Simulation summary

We ran PBEsol on r2SCAN+rVV10 geometries on an unsupported 12-cation-layer HfO2 (112) slab cleaved from the tetragonal P42/nmc phase (hkl relative to a 3.6 Å × 3.6 Å × 5.2 Å cell, unpassivated, symmetry enforced) (remark: not checked against measurements; keeps its phase only while its symmetry is held) and found that its E_surf (mean of both faces) is 1.71 J/m^2, its E_rel (reference: bulk monoclinic P21/c) is 458.1 meV per cation and its absolute vacuum-level difference between the two surfaces is 0.00 eV. When a freestanding ZrO2 membrane with (101) faces and 8 cation layers, derived from the polar oIII polymorph (Pca2_1) (biaxially strained by -1.5%, positive and negative faces capped with OH⁻ and H⁺ respectively, 1 of each per 36 Å² cell, polar axis [001]) is calculated with HSE06 on r2SCAN+rVV10 geometries (remark: not checked against measurements), the E_surf (mean of both faces, relative to the equally strained crystal and free H2O at 0 K) is 1.10 J/m^2, the energy relative to the bulk monoclinic (P21/c) phase without strain and free H2O at 0 K is 388.7 meV per cation and the E_rel of the parent bulk at equal strain (ref. unstrained bulk m-phase, P21/c) is 78.8 meV per cation.